Calculated properties

formula & space group & case & functional & remark & result & measured \\
\hline
MgAgSb & I-4c2 & (110) surface & r2SCAN & perhaps lowered by a distortion & specific surface energy 0.5 J/m^2 & - \\
tetragonal AsBaMn$_{2}$O$_{8}$V & I$\bar{4}$2d & - & r2SCAN+U & - & shear modulus G 40 GPa; elastic modulus 105 GPa & - \\
orthorhombic CSi & Pnnm & start: r²SCAN, carriers: holes & G0W0 from r2SCAN, with spin-orbit coupling where it matters, averaged at 300 K, over all directions & - & average effective mass of holes in one-shot GW 1.16 m_e & CSi (4H, P63mc): hole mass = 1 m_e (density-of-states) \\
orthorhombic NdTa$_{2}$O$_{6}$ (neodymium tantalum oxide) & Pmma & - & r2SCAN & - & average volume per atom 14 Å³ per atom & - \\